First-principles data

Crystal, Case, Functional, Remark, Result
"AlGaAs (62.5% Al)/Al0.5625Ga0.4375P0.6875Sb0.3125, strained to GaAs (001)", -, HSE06 + spin-orbit coupling, -, electron barrier from the first layer into the second -0.124 eV; hole barrier from the first layer into the second -0.330 eV; calculated first layer's gap 1.955 eV; calculated second layer's gap 1.501 eV
"CdSSe (12.5% Se)/ZnSeTe (56.25% Te), strained to InP (001)", -, HSE06 + spin-orbit coupling, -, electron barrier from the first layer into the second 0.956 eV; hole barrier from the first layer into the second -1.032 eV; calculated first layer's gap 1.969 eV; calculated second layer's gap 1.893 eV
Ta3B4 on N-terminated diamond(001), -, DFT-r2SCAN, -, interface energy 2.95 J/m²
monolayer MoTe2 channel with an amorphous Ga0.8Si0.2O1.16N0.29 dielectric, -, dielectric-dependent PBE0, a learned potential made the glass; this method failed its lab check, calculated insulator gap 4.351 eV
NaHoS2(10-14)/AgAlS2(110) junction, -, r2SCAN+rVV10, -, work of separation 0.84 J/m²; shortest distance across 2.32 Å; interface dipole -1.73 eV
Pb2ZrTiO6(110) [perovskite (100)]/orthorhombic SrZrO3(010) interface, -, r2SCAN+rVV10 with HSE06 band edges, -, valence offset (film less substrate) 1.02 eV
SiO2(amorphous)/HfO2(largely crystalline) with a layer of 75% B–25% Ga mixed oxide, -, r2SCAN with HSE06's opening, a learned potential made the glass, calculated slab gap 5.021 eV
VNi2 on GaN(0001), -, r2SCAN with HSE06 band edges, this method failed its lab check, electron barrier 0.76 eV; hole barrier 2.39 eV
Cd3La on amorphous Al2O3, -, r2SCAN with HSE06 band edges, a learned potential made the glass; doubtful, hole barrier 4.747 eV
BiOI(001)/BeO(10-10) junction, -, r2SCAN+rVV10, -, work of separation 0.28 J/m²; shortest distance across 3.44 Å; interface dipole -0.17 eV
Ga2Se3(010)/GaP(110) interface, -, r2SCAN+rVV10 with HSE06 band edges, -, valence offset (film less substrate) -0.58 eV; conduction offset (film less substrate) -0.73 eV
substitutional Be on Ge or Si sites at the Si/Si0.75Ge0.25(001) heterointerface, 1.66×10¹⁴ per cm², DFT-r2SCAN, the alloy is an ordered stand-in, segregation energy (from the interior of Si0.75Ge0.25) 0.00 eV; segregation energy (from the interior of Si) -0.29 eV; partition energy (inside Si less inside Si0.75Ge0.25) 0.29 eV
I-42d SiO2(110) on Cm B4C(010), -, r2SCAN+rVV10 with HSE06 band edges, -, valence offset (film less substrate) -3.35 eV; conduction offset (film less substrate) 0.69 eV
"InAsP (37.5% P)/In0.8125Al0.1875As0.9375P0.0625, strained to InAs (001)", -, HSE06 + spin-orbit coupling, -, electron barrier from the first layer into the second 0.091 eV; hole barrier from the first layer into the second -0.023 eV; calculated first layer's gap 0.558 eV; calculated second layer's gap 0.625 eV
BaZnOS(010)/GaSb(100) junction, -, r2SCAN+rVV10, -, work of separation 0.54 J/m²; shortest distance across 2.42 Å; interface dipole -0.85 eV
Tb(10-10)/Ba2ZnO3(001) junction, -, r2SCAN+rVV10, -, shortest distance across 2.15 Å; interface dipole 2.06 eV
cubic CdS(110)/Sb2Se3(100) junction, -, r2SCAN+rVV10, -, work of separation 0.36 J/m²; shortest distance across 3.09 Å; interface dipole 0.64 eV
B6As(10-11) with a HfRu(110) overlayer, -, r2SCAN+rVV10 with HSE06 band edges, this method failed a lab check: a barrier's change between two metals on one substrate, electron barrier 1.30 eV; hole barrier 2.09 eV
"MgSe/Al0.1875Ga0.8125As0.3125Sb0.6875, strained to InP (110)", -, HSE06 + spin-orbit coupling, this method failed a lab check: barrier for electrons, electron barrier from the first layer into the second -0.081 eV
P21/m Zn3Mo2O9(001) on P-6m2 InSe(0001), -, r2SCAN+rVV10 with HSE06 band edges, -, valence offset (film less substrate) -1.48 eV; conduction offset (film less substrate) 1.83 eV
"F-43m BeTe(110) on I-42d ZnSiAs2(110), fit 3", -, r2SCAN+rVV10 with HSE06 band edges, this method missed its lab check, valence offset (film less substrate) -0.16 eV; conduction offset (film less substrate) 0.53 eV
Mo3Os on Ge(111), -, DFT-r2SCAN, -, interface energy 1.09 J/m²
C49-TiSi2(010)/Si0.5Ge0.5(001) interface with interstitial oxygen, 0.81×10¹⁴ per cm², DFT-r2SCAN, another sort of site lies lower; an idealized interface; this method failed its lab check, segregation energy (from the interior of Si0.5Ge0.5) -0.38 eV; segregation energy (from the interior of C49-TiSi2) -2.77 eV; shift of the electron barrier (doped less clean) 0.06 eV
In0.0625Al0.9375P/AlAs0.1875P0.8125 on GaP(001), -, HSE06 + spin-orbit coupling, -, electron barrier from the first layer into the second -0.034 eV; hole barrier from the first layer into the second -0.087 eV; calculated first layer's gap 2.150 eV; calculated second layer's gap 2.029 eV
Pm-3m HoRh(110) on I-42m Cu2CdSiTe4(110), -, r2SCAN+rVV10 with HSE06 band edges, this method failed a lab check: a barrier's change between two metals on one substrate; 4f levels left out, electron barrier 0.64 eV; hole barrier 0.50 eV
"cubic CdS(100)/cubic CdSe(100) interface, fit 4", -, DFT-HSE06, this method missed its lab check, conduction offset (film less substrate) 0.20 eV
W(110)/HfO2(101) (tetragonal zirconia structure), -, r2SCAN+rVV10, this method failed a lab check: a work of adhesion's change between two substrates, work of separation 1.86 J/m²; work of adhesion (at most twice the metal's surface energy) 1.86 J/m²; contact angle 122 degrees
Fm-3m Ca(111) on C2/m ZnV2O6(201), -, r2SCAN+rVV10, this method failed a lab check: work of separation, work of separation 3.94 J/m²
"Si0.34375Ge0.625Sn0.03125/GeSn (12.5% Sn), strained to Ge (110)", -, HSE06 + spin-orbit coupling, -, electron barrier from the first layer into the second -0.170 eV; hole barrier from the first layer into the second -0.457 eV; calculated first layer's gap 0.893 eV; calculated second layer's gap 0.266 eV
As2Te3(001)/CaH2(001) junction, -, r2SCAN+rVV10, -, work of separation 0.48 J/m²; shortest distance across 1.65 Å; interface dipole 0.79 eV
Sc3Ru on amorphous SiO2, -, DFT-r2SCAN, a learned potential made the glass, effective work function 3.370 eV; work function of the parted electrode 2.945 eV; unrelaxed work of separation 3.827 J/m²
InF3(01-12)/Zn2SnO4(011) [spinel (111)] interface, -, r2SCAN+rVV10 with HSE06 band edges, -, valence offset (film less substrate) -2.01 eV; conduction offset (film less substrate) 1.61 eV